Task: estimate the PBEsol on HSE06 geometries result for the La–F complex (La_{Hf}–F_{O}) in monoclinic hafnium dioxide (charge -1, spin 1/2, on the O site with 3 Hf at a mean 2.08 Å, about C1 symmetry, nucleus: Hf with 7 O at 2.07 to 2.25 Å, 3.17 Å from the atom with the most spin) (remark: hardly checked against measurements for such a metal; this charge is never the stable one; the orbital term is left out, and may be large; the isotropic part lacks core polarization).
Answer: isotropic ¹⁷⁷Hf hyperfine coupling a -10.9 MHz and axial ¹⁷⁷Hf hyperfine coupling b (A∥ = a + 2b) 5.93 MHz

Task: estimate the DD-PBE0 on HSE06 geometries result for the N–C complex (N_{O}–C_{O}) in ordered Hf₀.₅Zr₀.₅O₂ (Pc, #7) (polar orthorhombic phase, Hf and Zr in alternate (001) planes, charge 0, spin 1/2, on the O site with 2 Hf and 2 Zr at a mean 2.19 Å and the O site with 2 Hf and 2 Zr at a mean 2.19 Å, about C1 symmetry, nucleus: Hf with 6 O at 2.03 to 2.39 Å and 1 C at 2.60 Å, 2.6 Å from the atom with the most spin) (remark: the isotropic part lacks core polarization).
Answer: isotropic ¹⁷⁷Hf hyperfine coupling a 33.1 MHz and axial ¹⁷⁷Hf hyperfine coupling b (A∥ = a + 2b) 6.20 MHz